When ZrWMo2N4 in P-3m1, No. 164 (-0.5% biaxial strain in the (11-20) plane) is calculated with PBE, the total energy per atom referenced to zero strain is 1.258 meV atom⁻¹ and the mean biaxial stress (tension positive) is -3.369 GPa.